| crystal | space group | functional | result |
|---|---|---|---|
| orthorhombic NaCdVO$_{4}$ | Cmcm | r²SCAN | D$_{calc}$ 4.44 g/cm^3; energy relative to competing phases -47 meV/atom; energy of cohesion 4.80 eV per atom |
| monoclinic W$_{2}$O$_{4}$NCl | Pm | r2SCAN+D4 | D$_{calc}$ 6.38 g/cm^3; energy relative to competing phases 115 meV/atom |
| trigonal Cs$_{2}$PbF$_{6}$ | P$\bar{3}$m1 | r²SCAN | D$_{calc}$ 5.45 g/cm^3; energy of cohesion 3.71 eV per atom |
| rhombohedral B$_{2}$SeS$_{2}$ | R32 | r2SCAN+rVV10 | D$_{calc}$ 2.02 g/cm^3; energy of cohesion 4.64 eV per atom |
| monoclinic CdP$_{8}$Te | Pc | r2SCAN+rVV10 | D$_{calc}$ 3.40 g/cm^3; energy relative to competing phases 33 meV/atom; energy of cohesion 3.29 eV per atom |
| GaVO4 | C2/m | r²SCAN | D$_{calc}$ 4.52 g/cm^3; energy relative to competing phases 24 meV/atom; energy of cohesion 5.45 eV per atom |
| tetragonal KAg$_{2}$VS$_{4}$ | I$\bar{4}$2m | r2SCAN+rVV10 | D$_{calc}$ 3.95 g/cm^3; energy relative to competing phases 19 meV/atom; energy of cohesion 3.83 eV per atom |
| orthorhombic VCl$_{4}$ (vanadium(IV) chloride) | I222 | r2SCAN+U+rVV10 | D$_{calc}$ 2.29 g/cm^3; energy relative to competing phases 14 meV/atom |
| monoclinic NiHPO$_{4}$·H$_{2}$O | Cc | r2SCAN+U+rVV10 | D$_{calc}$ 2.88 g/cm^3 |
| tetragonal YNiTe | P4/nmm | GGA-PBE | D$_{calc}$ 6.44 g/cm^3; energy of cohesion 4.36 eV per atom; total density of states (TDOS) at E$_{F}$ 0.50 per eV per atom |
| orthorhombic CsKSr$_{2}$Cl$_{6}$ | Pmmn | r2SCAN+rVV10 | D$_{calc}$ 2.94 g/cm^3; energy relative to competing phases 35 meV/atom; energy of cohesion 4.01 eV per atom |
| triclinic (NS$_{2}$Cl$_{2}$)$_{2}$(S$_{2}$O$_{6}$) | P$\bar{1}$ | r2SCAN+D4 | D$_{calc}$ 2.10 g/cm^3; energy relative to competing phases 190 meV/atom |
| rhombohedral Li$_{3}$Co$_{4}$O$_{8}$ | R$\bar{3}$m | r2SCAN+U | D$_{calc}$ 4.98 g/cm^3; energy relative to competing phases 18 meV/atom |
| orthorhombic perovskite terbium cobaltate | - | r2SCAN+U | D$_{calc}$ 8.58 g/cm^3 |
| Gd2BiO3Cl3 | Pmmn | GGA-PBE | D$_{calc}$ 5.75 g/cm^3; energy relative to competing phases 1 meV/atom; energy of cohesion 5.09 eV per atom |
| tetragonal CaIr$_{2}$H$_{4}$ | I4$_{1}$/a | r²SCAN | D$_{calc}$ 10.56 g/cm^3; energy of cohesion 3.97 eV per atom; total density of states (TDOS) at E$_{F}$ 0.148 per eV per atom |